face-centered tetragonal indium metal, (100) surface, d_slab = 8.4 Å | rev-vdW-DF2 (remark: doubtful) | average DOS within approximately ±0.2 eV of the Fermi level: 0.393 states/eV per atom
trigonal Hf3ZrMn8 in P3m1, trigonal | PBEsol | V/N: 13.6 Å3/atom
β-quartz-type beryllium difluoride, point defect Cu_Be, 1-in-9 replacement | rSCAN | cell spin magnetic moment: 1 μB | maximum atom-resolved spin moment: 0.783 μB
Hf2SnSiO8 in I-4m2 | PBE (remark: doubtful: it includes the strain energy of another functional's geometry) | mixing enthalpy with respect to I41/amd HfSiO4 and I41/amd HfSnO4: 30.30 meV atom⁻¹